Computed values

MgGeSb2O8 (C2/m) by DD-RSH-CAM → calculated band gap 4.32 eV
Si2STeSe2 (Cm) by HSE12s → calculated band gap 2.30 eV
Cs2KAl3Bi3H3 (R3) by DFT-HSE06 → calculated band gap 1.15 eV
TiTaSi (I4/mmm) by optB86b-vdW → calculated band gap 0.00 eV
TiIrPt (P63/mmc) by DFT-HSE06 → calculated band gap 0.00 eV
M-type LuTaO4 by DFT-HSE06 → calculated band gap 5.74 eV
Sr2AlAsO6 (Fm-3m), -1% uniaxial strain along [111] by DFT-HSE06 → calculated band gap 3.36 eV
Ni2Si (Fm-3m), lattice fixed to that of Ir2Si by DFT-HSE06 → calculated band gap 0.00 eV; vs experiment: unstrained Ni2Si (Pnma): band gap 0 eV (metallic, no gap)